Q: What does r2SCAN give for Hf6 In1 N1(11-20) (R-3, #148) (t_film = 8.4 Å)?
A: The mean NN distance is 2.284 Å, the extent of the slab's atomic coordinates along the surface normal is 7.408 Å and the min. internuclear distance is 2.072 Å.